First-principles data

When AgBa4Rh2 (#122) is calculated with r2SCAN+SOC, the electronic DOS in a window of about ±0.4 eV centered on the Fermi energy is 0.485 states/eV per atom. When a neutral zirconium vacancy defect in AlCZr2 (#166) (28-atom supercell) is calculated with TM, the electronic DOS in a window of about ±0.4 eV centered on the Fermi energy is 0.506 states/eV per atom. When AsLaPt (#187) is calculated with PBEsol, the electronic DOS in a window of about ±0.4 eV centered on the Fermi energy is 0.389 states/eV per atom. We ran vdW-DF-cx on a substitutional germanium impurity at the scandium site in rock-salt ScSe (#225) (substituted fraction x = 1/16) and found that its electronic DOS in a window of about ±0.4 eV centered on the Fermi energy is 0.605 states/eV per atom. We ran SG4 on a neutral molybdenum vacancy defect (site 3 of 8) in Mo8P5 (#6) (26-atom supercell) and found that its electronic DOS in a window of about ±0.4 eV centered on the Fermi energy is 0.623 states/eV per atom. When a neutral magnesium vacancy defect (next to 7 Mg and 3 Pd) in Mg9Pd3Sr (#2) (26-atom supercell) is calculated with vdW-DF-cx, the electronic DOS in a window of about ±0.4 eV centered on the Fermi energy is 0.450 states/eV per atom. We ran PBEsol on Ag6AuCuLa8 (#139) and found that its electronic DOS in a window of about ±0.4 eV centered on the Fermi energy is 1.041 states/eV per atom and its mixing energy relative to La4Ag3Cu and La4Ag3Au in the P4/mmm structure is 1.139 meV/atom. When a neutral chromium vacancy defect (3-fold site) in B2Cr5Ge (#140) (32-atom supercell) is calculated with HSE06, the electronic DOS in a window of about ±0.4 eV centered on the Fermi energy is 0.541 states/eV per atom. We ran r²SCAN on Ca2GaPt4Zn3 (#115) and found that its electronic DOS in a window of about ±0.4 eV centered on the Fermi energy is 0.312 states/eV per atom. When a neutral molybdenum-on-titanium antisite in Mo7Ti (#166) (32-atom supercell) is calculated with HSE06, the electronic DOS in a window of about ±0.4 eV centered on the Fermi energy is 0.405 states/eV per atom. We ran r²SCAN on Te substituting for B in AlB2-type VB2 (P6/mmm) (2.08% Te) and found that its electronic DOS in a window of about ±0.4 eV centered on the Fermi energy is 0.431 states/eV per atom. We ran HSE03+SOC on B20 AlPt and found that its electronic DOS in a window of about ±0.4 eV centered on the Fermi energy is 0.192 states/eV per atom.